r²SCAN gives the neutral Sb self-interstitial in AlIn₃P₃Sb (Pm) (32-atom cell) a displacement d_max of the most displaced host atom of 1.751 Å.
HSE06 gives neutral O in an interstitial position in ZrKF₅ (Immm) (28-atom cell) a displacement d_max of the most displaced host atom of 0.989 Å.
r²SCAN predicts that the neutral N self-interstitial in Ca₃Li₄Si₂N₆ (C2/m) (30-atom cell) has a displacement d_max of the most displaced host atom of 0.709 Å.
PBEsol gives a neutral Fe interstitial in CaRuFeP2 (I-4m2) (25-atom cell) a displacement d_max of the most displaced host atom of 0.449 Å.
r²SCAN gives neutral B in an interstitial position in PtLaAs (P6₃/mmc) (24-atom cell) a displacement d_max of the most displaced host atom of 0.595 Å.
r²SCAN predicts that a neutral Sr vacancy (site 3 of 3) in Sr7Au3 (P63mc) (40-atom cell) has a displacement d_max of the most displaced host atom of 0.287 Å.
r2SCAN+D3(BJ) gives the neutral Bi self-interstitial in BiSb₅Se₆Te₃ (P1) (30-atom cell) a displacement d_max of the most displaced host atom of 1.086 Å.
PBEsol gives neutral H in an interstitial position in RuCs₂Cl₂Br₄ (I4/mmm) (36-atom cell) a displacement d_max of the most displaced host atom of 0.199 Å.
r²SCAN gives neutral C in an interstitial position in SnZn₄Au₃Ba₂ (P-4m2) (30-atom cell) a displacement d_max of the most displaced host atom of 0.985 Å.
r²SCAN gives neutral antisite Se on the S sublattice (3-fold site) in Pb₃Mg₃S₄Se₂ (C2) (36-atom cell) a displacement d_max of the most displaced host atom of 0.323 Å.
HSE06 predicts that the neutral H self-interstitial in K₂HN₃C₃O₃ (Cmcm) (24-atom cell) has a displacement d_max of the most displaced host atom of 0.352 Å.
r²SCAN gives a neutral missing Mg atom (next to 8 Ca and 6 Mg) in AlMg₂Ca₃ (P2/m) (48-atom cell) a displacement d_max of the most displaced host atom of 0.152 Å.
r²SCAN gives the neutral Au self-interstitial in AuFr₄Cl₃ (Cmmm) (32-atom cell) a displacement d_max of the most displaced host atom of 0.530 Å.
r²SCAN predicts that the neutral In self-interstitial in AlGa₃In₃Sb₇ (P1) (28-atom cell) has a displacement d_max of the most displaced host atom of 2.685 Å.
r²SCAN gives the neutral Pd self-interstitial in Pd₄LaP₂ (P4₂/mnm) (28-atom cell) a displacement d_max of the most displaced host atom of 0.912 Å.
r²SCAN gives neutral B in an interstitial position in Pd₃Sb₂S₂ (I2₁3) (28-atom cell) a displacement d_max of the most displaced host atom of 0.782 Å.
r2SCAN+rVV10 predicts that a neutral missing P atom (next to 2 B) in GaB₃N₂P₂ (Cm) (32-atom cell) has a displacement d_max of the most displaced host atom of 0.368 Å.
r²SCAN predicts that a neutral missing Si atom (site 1 of 5) in SiGe (Pmm2) (64-atom cell) has a displacement d_max of the most displaced host atom of 2.084 Å.
HSE06 gives a neutral Cu interstitial in RbSbO2 (C2/c) (32-atom cell) a displacement d_max of the most displaced host atom of 0.634 Å.
r²SCAN predicts that a neutral O interstitial in ScCoPdZn (F-43m) (32-atom cell) has a displacement d_max of the most displaced host atom of 0.477 Å.
r²SCAN predicts that a neutral O interstitial in La3Au2Ag3 (P-62m) (24-atom cell) has a displacement d_max of the most displaced host atom of 0.612 Å.
HSE06 predicts that the neutral Sn self-interstitial in SnGe₂SiSe₈ (P-4) (48-atom cell) has a displacement d_max of the most displaced host atom of 1.964 Å.
r²SCAN predicts that neutral Li in an interstitial position in Bi₂YLa (R-3m) (28-atom cell) has a displacement d_max of the most displaced host atom of 0.175 Å.
r²SCAN predicts that a neutral Te interstitial in MgHg6Te7 (Cm) (42-atom cell) has a displacement d_max of the most displaced host atom of 1.368 Å.
r²SCAN predicts that a neutral Au vacancy (8-fold site) in BaAu3Si (C2/m) (30-atom cell) has a displacement d_max of the most displaced host atom of 0.288 Å.
r²SCAN predicts that the neutral Pb self-interstitial in Pb₆SSe₄Te (P1) (36-atom cell) has a displacement d_max of the most displaced host atom of 1.304 Å.
r²SCAN gives neutral H in an interstitial position in FeCrCoO₄ (Imma) (28-atom cell) (remark: not the ground state) a displacement d_max of the most displaced host atom of 0.953 Å.
r²SCAN gives neutral N in an interstitial position in PtCaP (P2₁3) (24-atom cell) a displacement d_max of the most displaced host atom of 0.263 Å.
r²SCAN predicts that the neutral Ag self-interstitial in AlAgZr (P31m) (27-atom cell) has a displacement d_max of the most displaced host atom of 1.514 Å.
r²SCAN gives a neutral N interstitial in Ba6In2O (P21/c) (36-atom cell) a displacement d_max of the most displaced host atom of 0.464 Å.
r²SCAN predicts that a neutral Na interstitial in CsNaHgS2 (C2/m) (30-atom cell) has a displacement d_max of the most displaced host atom of 0.909 Å.
r²SCAN predicts that a neutral Ga interstitial in Sr4Zn3Ga (Pmm2) (32-atom cell) has a displacement d_max of the most displaced host atom of 0.525 Å.